DFT results

At the r2SCAN level, a (100) slab of HgSO4 in No. 31 shows a surface energy of 0.35 J/m2.
According to r2SCAN, the (331) surface of BaRh2 in Fd-3m has a surface energy of 0.87 J/m2.
At the r2SCAN level, a (001) slab of MgTeO4 in No. 14 shows a surface energy of 1.16 J/m2.
At the r2SCAN level, the (11-1) surface of AgCd2InS4 in Cm shows a surface energy of 0.40 J/m2.
According to r2SCAN, a (10-14) slab of Ta6Zn7 in No. 166 has a surface energy of 2.45 J/m2.
At the r²SCAN+rVV10 level, a (22-1) slab of Cd3Te2S in No. 9 shows a surface energy of 0.52 J/m2.
At the r2SCAN level, a (101) slab of SrCdBi2 in No. 139 shows a surface energy of 0.50 J/m2.
According to r2SCAN, a (111) slab of Bi12RuO20 in No. 197 (remark: may be polar) has a surface energy of 0.57 J/m2.